Pt3PdGe2Si2 (Pm), +1% biaxial strain in the (001) plane by SevenNet-0 (machine-learned potential) → energy relative to the unstrained cell 0.951 meV/atom, mean in-plane stress, positive in tension 0.908 GPa
ZrSnSe4, sheet by DFT-PBEsol → work function 5.83 eV
RuRhCo8 (P3m1), -2% uniaxial strain along [11-20] by DFT-PBE → lattice constant a 2.572 Å, lattice constant c 20.35 Å, density 9.754 g/cm³, mean distance to the nearest neighbour 2.477 Å, shortest distance from Rh to its first shell of neighbours 2.519 Å, longest distance from Rh to its first shell of neighbours 2.615 Å
K2AuAs (Cmcm), +2% biaxial strain in the (001) plane, other dimensions held by DFT-PBE → electron effective mass 0.29 electron masses
BaZrO2F2 (R3m) by DFT-PBE → lattice constant a 3.900 Å, lattice constant c 20.47 Å, density 5.514 g/cm³, mean distance to the nearest neighbour 2.222 Å
MgTiO3 (I4/mcm) by DFT (LDA) → computed band gap 2.10 eV; vs expt.: MgTiO3 (R-3): band gap 3.7 eV (298 K)
WCr3N4 (P-6m2), -2.4% biaxial strain in the (11-20) plane by DFT-PBEsol (remark: doubtful) → density of states within about 0.2 eV of the Fermi level 0.649 states/eV per atom
BeAl2P2S (P-6m2) by DFT-PBE → volume 18.9 Å³ per atom
In6AlP4As3 (R3m) by GFN1-xTB (tight binding) (remark: without LO-TO splitting) → highest zone-center phonon 372 cm⁻¹
ScGeBi3Te7 (P3m1) by rev-vdW-DF2 (remark: doubtful) → electron effective mass 0.24 electron masses
SnS2, 2D sheet, +3% biaxial strain in its plane by rSCAN (remark: doubtful) → hole mass (harmonic mean over directions) 1.824 m_e
CoCuAl2 (R3m), +3% biaxial strain in the (10-10) plane by DFT-PBE → volume 13.8 Å³ per atom